formula & system & functional & remark & result \\
\hline
O vacancy with 2 La in place of 2 Hf beside it near the interface of orthorhombic HfO2(100) on amorphous SiO2 & at a depth of 0.3 Å in orthorhombic HfO$_{2}$, measured from interface 1 & TASK & one site in one model; a metastable level in HSE06; the same calculation in HSE06 missed its lab check & E$_{t}$ − E$_{V}$ (+1/0, o-HfO$_{2}$) 0.42 eV; E$_{t}$ − E$_{V}$ (0/-1, o-HfO$_{2}$) 4.53 eV; E$_{t}$ − E$_{V}$ (-1/-2, o-HfO$_{2}$) 4.61 eV \\
V_O near the orthorhombic HfO$_{2}$(100)/amorphous Al$_{2}$O$_{3}$ interface & site in the amorphous Al$_{2}$O$_{3}$ film, 1.9 Å off interface 2, CN = 3 (Al) & DFT-r2SCAN & one site in one model; a metastable level in HSE06; not converged with the cell's size; the same calculation in HSE06 missed its lab check & E$_{t}$ − E$_{V}$ (+1/0, o-HfO$_{2}$) 2.35 eV \\